Simulation summary

Task: estimate the LAK result for a neutral Zn vacancy (4-fold site) in Ni3Zn2O8 (P63mc) (26-atom cell, from the pure elements) (remark: doubtful: it includes the strain energy of another functional's geometry).
Answer: defect formation energy 5.77 eV

Q: What does DFT-LDA give for ScSbTe3 (P2/m)?
A: The cell volume per atom is 29.6 Å³/atom.

Q: What does PBE+D3(BJ) give for a 2D sheet of WMo2S6 (Cm) (3L)?
A: The calculated band gap Eg is 1.00 eV.

Task: estimate the hybrid DFT (HSE06) result for the neutral V_Ge defect in TiGeO4 (P-421m) (24-atom simulation cell).
Answer: calculated width of the largest electronic gap close to EF 1.340 eV, calculated E_LUMO − E_HOMO 0.935 eV, total magnetic moment per cell 4 Bohr magnetons and maximum local spin moment 0.943 Bohr magnetons

Q: What does DFT (PBE) give for the N_O defect (4-fold site) in ordered In0.5Al1.5O3 (R3) (16.7% N doping)?
A: The total magnetic moment per cell is 1 Bohr magnetons and the maximum local spin moment is 0.572 Bohr magnetons.

Task: estimate the DFT (PBE) result for a 2D sheet of gallium telluride.
Answer: a-axis lattice constant 4.134 angstrom, mean nearest-neighbour (NN) spacing 2.588 angstrom, thickness between the outermost atoms 5.018 angstrom and mean nearest-neighbour (NN) distance of tellurium for a coordination number of 3 2.705 angstrom

Task: estimate the DFT-LDA result for the neutral Si_Zr defect in reidite (zirconium silicate) (I41/a) (relative to the pure elements, supercell of 24 atoms) (remark: doubtful: it includes the strain energy of another functional's geometry).
Answer: defect formation energy 6.31 eV

Q: What does DFT (PBEsol) give for the Co_Si defect (site 3 of 6) in Si6Ge5Sn (P3m1) (1 out of 18)?
A: The energy of substitution is 1.46 eV.